DFT results

Calculations on a sheet of MoS3 (+1.5% uniaxial strain along a shortest lattice vector, other dimensions held) with PBE (remark: doubtful: the cells may differ in a second way, such as a distortion that only some of them made, so their differences needn't come from the stated change) yield a directional harmonic mean hole mass ⟨1/m_h*⟩⁻¹ of 4.773 m0 and a strain energy of 0.513 meV/atom.